Calculated properties

BaLaNS [Pca2₁, #29] was studied in GGA-PBEsol, where its average volume per atom equals 27.2 Å^3/atom.
In₃B₂SbAs₄ [Imm2, #44] (-3.6% [100] uniaxial strain) was studied in HSE, where its D(E) averaged from about 0.2 eV below to about 0.2 eV above EF equals 0.079 states/eV per atom.
SnBi₄S₇ [Cm, #8] (-1.5% [100] uniaxial strain) was studied in HSE, where its unit cell dimension a equals 13.62 angstrom, its lattice parameter b equals 4.018 angstrom, its c-axis lattice parameter equals 11.87 angstrom, its ρ equals 6.191 g cm⁻³, its mean NN distance equals 2.713 angstrom and its shortest S–X distance (X in the first shell) equals 2.607 angstrom.
Within GGA-PBEsol, In₂GeO [I4̄2d, #122] is found to have a theoretical electronic band gap of 0.00 eV.
CuMoFe₂Pt₄ [P4/mmm, #123] (+1.5% (001) biaxial strain, out-of-plane dimension fixed) was studied in r²SCAN, where its D(E) averaged from about 0.2 eV below to about 0.2 eV above EF equals 0.565 states/eV per atom, its spin polarization around the Fermi energy equals -22.35 %, its largest atomic spin magnetic moment equals 3.315 μ_B, its strain energy per atom equals 9.795 meV/atom and its mean in-plane normal stress in the tension-positive convention equals 7.197 GPa.
Ru₂AgNiAl₄ [P4mm, #99] was studied in r²SCAN, where its bulk modulus K equals 161 GPa.
rock-salt yttrium monoselenide [Fm3̄m, #225] (-1.6% [001] uniaxial strain) was studied in HSE, where its theoretical electronic band gap equals 0.00 eV. When unstrained YSe (Fm-3m) is measured, the band gap is 0 eV (a metal, no gap).
BaPbSn₂O₆ [Pmm2, #25] was studied in TPSS (remark: doubtful), where its harmonic average of the effective mass of holes over crystal directions equals 1.343 m_0.
tetragonal CsAuBr₃ perovskite was studied in GGA-PBEsol, where its average electron effective mass equals 0.12 m_0.
Within PBEsol+DMFT, SrMnP [P4/nmm, #129] is found to have a largest lasting magnetic moment of any d shell in the paramagnetic regime of 1.612 μ_B, a largest instantaneous d-shell moment m_inst of 2.419 μ_B and a quasiparticle mass enhancement 1/Z of 3.192.
Ta₃NbCo₈Ga₄ [Pm3̄m, #221] (without spin polarization) was studied in LDA, where its D(E) averaged from about 0.4 eV below to about 0.4 eV above EF equals 1.040 states/eV per atom.
In2BP2As [Cm] was studied in GGA-PBEsol, where its ΔHf equals -0.02 eV per atom.
Within RPA@r2SCAN, MoCo₂Cu [I4/mmm, #139] (remark: doubtful: it includes the strain energy of another functional's geometry) is found to have a ΔHf of 0.15 eV per atom.
Within r²SCAN, Bi₂RuScO₆ [P4/mmm, #123] (same cell size and shape as Bi₂RuFeO₆) is found to have a theoretical electronic band gap of 0.00 eV.
Within optB88-vdW+SOC, Be₅Fe [F4̄3m, #216] (+1.5% [001] uniaxial strain) is found to have a theoretical electronic band gap of 0.00 eV.
NaClF [I4/mmm, #139] (biaxially strained by +1.6% in the (110) plane) was studied in HSE, where its unit cell dimension a equals 3.379 angstrom, its c-axis lattice parameter equals 19.13 angstrom, its ρ equals 2.355 g cm⁻³, its mean NN distance equals 2.196 angstrom, its shortest Na–X distance (X in the first shell) equals 2.301 angstrom and its longest Na–neighbour distance in the first coordination sphere equals 2.422 angstrom.